breakdown of Rh(CH2CHCH2)3 already adsorbed on rhodium (100) into Rh(CH2CHCH2)2* and CH2CHCH2*; harmonic transition-state theory on rev-vdW-DF2 (remark: this method missed its lab check on barriers; a bond is so stretched that an adsorbate may be little more than its pieces; the path may not begin at the reactant's pose; it probably has a faster way to split; the saddle is mainly another motion than the bond's breaking); log10 of the forward rate constant in s⁻¹ (200 °C) 13.0; log10 of the forward rate constant in s⁻¹ (300 °C) 13.1; log10 of the forward rate constant in s⁻¹ (400 °C) 13.1
the reaction Ir(acac)* + H* → Ir* + Hacac* on Ir(100), Hacac: acetylacetone (enol), acac: acetylacetonate; harmonic transition-state theory on RPBE//rev-vdW-DF2 (remark: the saddle is only one stage's, and another may be higher; DFT didn't follow the whole path); log10 of the forward rate constant in s⁻¹ (200 °C, per site at unit coverages) 0.6; log10 of the forward rate constant in s⁻¹ (300 °C, per site at unit coverages) 3.0; log10 of the forward rate constant in s⁻¹ (400 °C, per site at unit coverages) 4.6; log10 of the backward rate constant in s⁻¹ (300 °C, per site at unit coverages) 5.9
elementary step Al(C2H5)2F* + * → Al(C2H5)2* + F* on Ni2Al3(10-11) with Al termination; harmonic transition-state theory on RPBE//rev-vdW-DF2; log10 of the forward rate constant in s⁻¹ (200 °C) 6.3; log10 of the forward rate constant in s⁻¹ (300 °C) 7.4; log10 of the forward rate constant in s⁻¹ (400 °C) 8.1; log10 of the backward rate constant in s⁻¹ (300 °C, per site at unit coverages) 8.6; log10 of the reaction probability per collision from the gas (300 °C) -1.8
the reaction MoH2Cp2* → MoH2(cyclo[CCHCHCHCH])(Cp)* + H* on Mo(321) precovered with 10.8 H per nm², 1.67 nm² cell; harmonic transition-state theory on rev-vdW-DF2 (remark: this method missed its lab check on clean surfaces' barriers; an adsorbate's ring lies on the surface, and has nearly left its metal; may be too fast, as any rise to the separated fragments isn't counted); log10 of the forward rate constant in s⁻¹ (200 °C) 10.4; log10 of the forward rate constant in s⁻¹ (300 °C) 10.8; log10 of the forward rate constant in s⁻¹ (400 °C) 11.1
decomposition of adsorbed AlH(CH3) to adsorbed AlH and adsorbed CH3 on Al/Ru-terminated RuAl(110); harmonic transition-state theory on optB88-vdW//rev-vdW-DF2 (remark: the same calculation in rev-vdW-DF2 missed its lab check on barriers); log10 of the forward rate constant in s⁻¹ (200 °C) -4.0; log10 of the forward rate constant in s⁻¹ (300 °C) -1.3; log10 of the forward rate constant in s⁻¹ (400 °C) 0.6; log10 of the backward rate constant in s⁻¹ (300 °C, per site at unit coverages) 6.1
Ru(dmpd)2* → Ru(CH3C(CH)CHC(CH2)CH3)(dmpd)* + H* on Ru(10-15) at 5.9 CO per nm² precoverage, 1.69 nm² cell, dmpd: 2,4-dimethylpentadienyl; harmonic transition-state theory on RPBE//rev-vdW-DF2 (remark: may be too fast, as any rise to the separated fragments isn't counted; the reactant is unbound in this method, so this means little); log10 of the forward rate constant in s⁻¹ (200 °C) 12.8; log10 of the forward rate constant in s⁻¹ (300 °C) 12.8; log10 of the forward rate constant in s⁻¹ (400 °C) 12.8
formation of Ta(CH3O)2(NH2)* and CH3OH* from Ta(CH3O)3(NH2)* and H* on the nitrogen-terminated (10-11) facet of ε-TaN; harmonic transition-state theory on rev-vdW-DF2 (remark: this method missed its lab check on barriers; a much lower path may exist; only an estimate, as no saddle converged); log10 of the forward rate constant in s⁻¹ (200 °C, per site at unit coverages) -7.7; log10 of the forward rate constant in s⁻¹ (300 °C, per site at unit coverages) -3.6; log10 of the forward rate constant in s⁻¹ (400 °C, per site at unit coverages) -0.8; log10 of the backward rate constant in s⁻¹ (300 °C, per site at unit coverages) 9.6
reaction Al(CH3)2Cl* → Al(CH3)2* + Cl* on Al-terminated θ-CuAl2(001) precovered with 2.2 dmap per nm², 1.83 nm² cell, dmap: 1-dimethylamino-2-propoxide; harmonic transition-state theory on rev-vdW-DF2 (remark: this method missed its lab check on clean surfaces' barriers; the surface itself rearranges; getting through the layer probably has a higher barrier; may be too fast, as any rise to the separated fragments isn't counted); log10 of the forward rate constant in s⁻¹ (200 °C) 7.5; log10 of the forward rate constant in s⁻¹ (300 °C) 8.3; log10 of the forward rate constant in s⁻¹ (400 °C) 8.8; log10 of the reaction probability per collision from the gas (300 °C, if the layer doesn't block it) 0.0